Computed values

crystal & space group & system & functional & remark & result \\
\hline
surface reaction AlI(ads) + H(ads) → Al(ads) + HI(ads) on Al/Rh-terminated RhAl(110) & - & - & harmonic transition-state theory on r2SCAN+rVV10//rev-vdW-DF2 & the same calculation in rev-vdW-DF2 missed its lab check on barriers; probably too high; only an estimate, as no saddle converged & log10 of the site-normalized forward rate constant in s⁻¹ at unit coverages, 200 °C -14.2; log10 of the site-normalized forward rate constant in s⁻¹ at unit coverages, 300 °C -9.1; log10 of the site-normalized forward rate constant in s⁻¹ at unit coverages, 400 °C -5.6; common logarithm of the rate constant of the back reaction in s⁻¹ per site, at 300 °C and unit coverages 8.4 \\
gas-phase reaction Ge(GeH3)Cl3 → GeCl3 + GeH3 & - & - & PBE0-D3(BJ) & - & Ge-Ge distance to the leaving ligand in the reactant 2.415 Å; total Wiberg-Mayer bond order to the dissociating ligand 0.88; relaxed force constant of the cleaved bond, before cleavage 152 N/m; Bader charge of the leaving ligand in the reactant 0.22 e; electronic bond dissociation energy without fragment relaxation 283 kJ mol⁻¹ \\
reaction Ru(EtCp)(dmpd)* → Ru(CH3C(CH)CHC(CH2)CH3)(EtCp)* + H* on Ru(0001) precovered with 1.3 dmpd per nm² & - & 1.59 nm² cell, dmpd: 2,4-dimethylpentadienyl & harmonic transition-state theory on rev-vdW-DF2 & this method missed its lab check on clean surfaces' barriers; may be too fast, as any rise to the separated fragments isn't counted & log10(k$_{1}$/s⁻¹), forward step, T = 200 °C 7.3; log10(k$_{1}$/s⁻¹), forward step, T = 300 °C 8.2; log10(k$_{1}$/s⁻¹), forward step, T = 400 °C 8.9 \\
Ir$_{5}$La & P6/mmm, hexagonal & geometry optimized at the r²SCAN level & r2SCAN + SOC + Boltzmann transport with a constant mean free path & the same calculation in r2SCAN missed its lab check & apparent carrier density 1/(e·abs(⟨R$_{H}$⟩)) at 295 K 3.02 ×10²² cm⁻³; Hall mobility at 295 K divided by the mean free path in nm 1.99 cm²/(V s) \\
monoclinic (P21/c) Hf0.5Zr0.5O2 with Y on 12.5% of the cation sites, Ge on 6.25% of the cation sites and compensating vacancies on 3.12% of the O sites & - & stress-free, one quasi-random Hf13Zr13Y4Ge2O62 cell & HSE06 on r2SCAN+rVV10 geometries & not checked against measurements & HOMO offset relative to the polar orthorhombic Pca2_1 phase, with levels aligned at the anions 0.08 eV; ΔE$_{C}$ relative to the polar Pca21 phase (aligned at the anions) -0.10 eV \\
rearranged NH$_{2}$/NH-functionalized a-Si$_{3}$N$_{4}$ surface & - & recoil ejection of H from the surface, 1.16 nm² slab at 0 K, outermost H launched along the outward normal, 1 bond to substrate N & r2SCAN & not checked against measurements; a learned potential made the glass & energy cost of removing a neutral hydrogen atom with all atomic positions fixed 5.16 eV \\
Au & Fm-3m & free-standing 1.24 nm thick (100) film, 6 atomic layers, 300 K, current along [001] & PBEsol on rescaled r2SCAN geometries & not checked against measurements & ballistic conductance per unit width G/W 12.6 G₀/nm; ballistic Landauer conductance per cross-sectional area G/A 0.796 ×10¹⁵ S/m²; specific ballistic conductance (G/A) divided by its bulk value 0.902; conductivity relative to bulk at the same constant relaxation time 0.847 \\
aqueous cleavage of the Si-O bond of Si(C3H7)(OH)2-OSiH3 (a cluster model of a low-k film or a silane's monolayer) by water & - & in neat water with 3 additional explicit waters, associative route & ωB97M-V/SMD//B3LYP-D4 & this method missed its lab check & ΔG‡(25 °C, largest rise from reactants or any earlier minimum) 114.6 kJ mol⁻¹; per-bond log10 TST rate (rate in s⁻¹) in water alone at T = 25 °C -7.3 \\
(Zn, Hf)-codoped w-GaN with Zn on 4.17% and Hf on 4.17% of cation sites & - & no applied stress, one SQS realization with cell contents Ga$_{44}$Zn$_{2}$Hf$_{2}$N$_{48}$ & r2SCAN+rVV10 & not checked against measurements & k$_{t}$^2 2.1 % \\
gas-phase DI channel e⁻ + SiBr$_{2}$I → 2e⁻ + SiBrI⁺ + Br & - & - & B2GP-PLYP-D3(BJ)//ωB97X-D3(BJ) & not checked against measurements & 0 K thermochemical limit for the reaction 11.10 eV \\
slab model of the orthorhombic Pca21 Hf$_{0.5}$Zr$_{0.5}$O$_{2}$ (011) surface (free-standing, 8 cation layers) & - & c is the polar axis, cation planes alternate between Hf and Zr, added ion pairs (H⁺ on the negative surface, OH⁻ on the positive), 1 per 1×2 cell of 75 Å² & LDA on r2SCAN+rVV10 geometries & not checked against measurements; includes the effect of the field from its faces' net charge; rough, as the bare film leaves this phase & H$_{2}$O uptake energy of the bare film, normalised to the number of charge pairs placed on its faces (negative if favourable) 0.274 eV \\
polar o-HfO$_{2}$ with 18.8% of the cations replaced by Ce & - & zero stress, single Hf$_{26}$Ce$_{6}$O$_{64}$ SQS, single domain, axis 1 ∥ long axis, axis 3 ∥ P (fluorite reference) & r2SCAN & not checked against measurements & piezoelectric coefficient e$_{33}$ -1.35 C m⁻²; piezoelectric coefficient e$_{31}$ -1.58 C m⁻²; piezoelectric coefficient e$_{32}$ -1.35 C m⁻²; piezoelectric coefficient e$_{15}$ -0.18 C m⁻²; piezoelectric coefficient e$_{24}$ 0.64 C m⁻² \\
amorphous Si$_{36}$N$_{22}$C$_{28}$H$_{54}$ (SiCN:H, [H] = 39 at.%) & - & reaction Si-N + HBr → Si-Br + H-N of one molecule with one Si-N bond, at one 1.77 Å bond picked for a low transition state, with the attacked Si bonded to 1 H, 1 N and 2 C, and the leaving N to 1 H and 2 Si at angles of 114° and 121° to the bond & r2SCAN+rVV10 & the glass is a bond-switching model & ZPE(pre-reaction complex) − ZPE(free molecule) − ZPE(empty glass) 0.03 eV; ΔZPE of reaction (vs. free molecule + bare glass) 0.16 eV \\
reaction IrBr(CO)(g) → Ir(CO)(g) + Br(g) & - & - & CCSD(T)//ωB97X-D3(BJ) & not checked against measurements & bond dissociation energy (BDE) at 0 K 2.76 eV \\
amorphous SiO$_{2}$ with 4.1×10¹⁴ OH/cm² & - & reaction O-[C5H15N2Si]* + MoCl5 → O-MoCl4* + [C5H15N2Si]Cl at a full inhibitor layer of tris(dimethylamino)(methyl)silane (bound by SiMe(NMe2)3 + H* → SiC5H15N2* + C2H7N; 1.4 per nm²), 1.45 nm² supercell & r2SCAN+rVV10 & one patch of a glass that a learned potential made; the slab has a lower form & q$_{Bader}$ of the reacting O atom at the transition state -1.52 e; q$_{Bader}$ of the reacting Si atom at the transition state 3.05 e; q$_{Bader}$ of the reacting Mo atom at the transition state 2.01 e; q$_{Bader}$ of the reacting Cl atom at the transition state -0.68 e \\
Al2O3 & R-3c & corundum-type structure, in tension along [2-1-10], other stresses relaxed & r2SCAN & past the first instability in r2SCAN & shortest interatomic distance d(Al–O) at the highest stress for pairs that were neighbours before straining 1.82 angstrom; length of the longest original Al–O bond at the stress maximum 2.26 angstrom \\
Al & Fm$\bar{3}$m, cubic & Cu-Ti pair (Cu on Al's site and Ti on Al's site), separated by 2.91 Å, their lattice sites by 2.82 Å, 4 host atoms adjacent to both, 108-site supercell & r2SCAN & this method missed its lab check on indium's pairs in Cu and Ag; may not be converged with the k-mesh & binding energy E$_{b}$ (positive values indicate an attractive interaction) -0.053 eV \\
the CsCl-type RuAl(110) / 7.9 B atoms per nm² / CsCl-type RuAl(110) junction & - & listed from the bottom up, close-packed rows parallel & r2SCAN & this method missed its lab check; an idealized interface; it has moments that may be an artifact & lowest work of separation over all cuts 4.52 J/m^2 \\
a-GaZnO (Ga:Zn = 5:1) & - & hydroxyl's O at interstitial H (charge -1; with two electrons trapped on metals) & r2SCAN ΔSCF & a learned potential made the glass; without the cell's charged background, about 0.2 eV higher per unit of positive charge; some sites may ionize in a larger cell; some sites include a lasting rearrangement of the glass; most sites are probably less stable than at charge +1 & O 1s BE shift vs. the defect-free film's O mean (average of 8 sites) 0.97 eV; XPS binding-energy shift of O 1s from the oxygen average in the defect-free film (lowest value among 8 sites) -0.14 eV; highest O 1s core-level shift among 8 sites, relative to the mean O 1s binding energy of the defect-free film 1.69 eV; average O 1s binding energy shift of the 4 O atoms coordinated by 2 Ga, with respect to the O average in the defect-free film 1.30 eV; O 1s XPS binding energy shift from the oxygen average of the defect-free film, mean of the 3 sites coordinated to 1 Ga and 1 Zn 0.29 eV \\
calcium and germanium co-doped zinc blende AlN, 12.5 at.% Ca and 12.5 at.% Ge on the cation sublattice & - & no applied stress, one SQS realization with cell contents Al$_{36}$Ca$_{6}$Ge$_{6}$N$_{48}$ & HSE06 on r2SCAN+rVV10 geometries & not checked against measurements & relative energy with respect to the wurtzite phase 34.7 meV per formula unit \\
β-Ga$_{2}$O$_{3}$ (space group C2/m) doped with 9.5×10²⁰ cm⁻³ Nb substituting for 2.5% of the Ga & - & uncharged dopants in a regular array, each next to 6 oxygen atoms, r2SCAN lattice as before doping, mirror-only site symmetry, SOC ignored & TASK on r2SCAN geometries & not checked against measurements; its carriers are neither clearly free nor bound & mean energy of the lowest majority-spin Nb d level in the conduction band (above the valence band edge) 4.68 eV; bottom of the lowest majority-spin Nb d level in the conduction band (above the valence band edge) 4.63 eV; top of the lowest majority-spin Nb d level in the conduction band (above the valence band edge) 4.72 eV; occupied fraction of the lowest Nb d-derived majority-spin level inside the conduction band 64 %; share on Nb of the lowest majority-spin Nb d level in the conduction band 72 % \\
subsurface O interstitial in IrAl(110) (Al/Ir termination) & - & O areal density 2.0 nm⁻², energetically preferred site in the top 2.15 Å of the solid & rev-vdW-DF2 & - & max. host atom displacement 0.32 angstrom; host-lattice strain energy 1.57 eV \\
AsNb & I4$_{1}$md, tetragonal & free-standing 0.59 nm thick (001) film, non-symmetric slab, 4 layers of atoms, niobium-terminated upper face decorated with ordered oxygen adatoms at an areal density of 8.3 nm⁻² & r2SCAN & not checked against measurements; for the clean film: magnetic here, unlike the bulk, perhaps spuriously & surface binding energy per adsorbed O atom with respect to ½ O$_{2}$ (negative if favourable, not ZPE-corrected) -4.17 eV \\
gas-phase reaction Bi(SiMe3)Cl2 → BiCl2 + SiMe3 & - & - & ωB97M(2)//PBE0-D3(BJ) & not checked against measurements & bond strength as the dissociation enthalpy at T = 298 K 231.6 kJ mol⁻¹ \\
gaseous AsF2Br⁻ & - & doublet, anion of: bromodifluoroarsine & ωB97X-D3(BJ) & - & ZPVE 0.109 eV \\
fluorinated wurtzite ZnO(0001) (5.6 bridging F/nm²) after adsorption of 7.4 HF/nm² & - & 1.08 nm² surface cell & rev-vdW-DF2//r2SCAN+rVV10 & a rebuilt layer, which a real surface needn't reach; the polar slab has an unscreened field & ΔE$_{vac}$ vs. the unmodified surface (referenced to the potential deep in the slab) -0.37 eV \\
gas-phase dissociation InMe2(NSi2H6)⁺ → InMe(NSi2H6) + CH3⁺ & - & - & ωB97M-V//ωB97X-D3(BJ) & not checked against measurements & D(0 K) 4.25 eV \\
PtSi & Pnma, orthorhombic & free-standing 1.12 nm thick (100) film, atomic layers: 16, termination: Si on Pt (both faces), unrelaxed first interlayer spacing: 0.96 Å, temperature: 300 K, current direction: [010] & PBEsol + non-self-consistent spin-orbit coupling on rescaled r2SCAN geometries & not checked against measurements & ballistic conductance per unit width G/W 5.93 G₀/nm; ballistic Landauer conductance per cross-sectional area G/A 0.411 ×10¹⁵ S/m²; specific ballistic conductance (G/A) divided by its bulk value 1.01; conductivity relative to bulk at the same constant relaxation time 0.971 \\
m-HfO$_{2}$ ($\bar{1}$01) slab in vacuum (P21/c, 8 cation layers) & - & bare surfaces & one-shot HSE06 on r2SCAN+rVV10 orbitals and geometries & not checked against measurements & surface formation energy (mean of both faces) 1.47 J/m^2; energy with respect to the bulk monoclinic (P21/c) phase 398.5 meV per cation \\
bare Si(111)-(2×2) with adatoms and rest atoms, with adsorbed H$_{2}$O & - & coverage 0.65 × 10¹⁴ cm⁻², molecular state & r2SCAN+rVV10 & - & net Bader charge of the adsorbate 0.00 e; vacuum level shift upon adsorption -0.28 eV \\
a-GaZnO (Ga:Zn = 1:1) & - & Zn atom (bonded to 4 O; 3.66 Å from the defect) at an O vacancy (charge 0; the missing O was bonded to 2 Ga and 1 Zn; nearest metals Zn at 1.6 Å, Ga at 1.6 Å, Ga at 2.7 Å, Zn at 3.7 Å and Ga at 3.7 Å) & HSE06 on r2SCAN geometries & such values missed their lab check; a learned potential made the glass & nuclear quadrupole coupling constant C_Q of ⁶⁷Zn 13.3 MHz \\
wurtzite GaN with Ca on 25% of the cation sites and Ge on 25% of the cation sites & - & stress-free, one quasi-random Ga24Ca12Ge12N48 cell, single domain & PBEsol & not checked against measurements & piezoelectric coefficient e$_{33}$ 1.08 C m⁻²; piezoelectric coefficient e$_{31}$ -0.43 C m⁻²; piezoelectric coefficient e$_{15}$ -0.24 C m⁻²; effective thin-film piezoelectric coefficient e$_{31}$,f -0.90 C m⁻² \\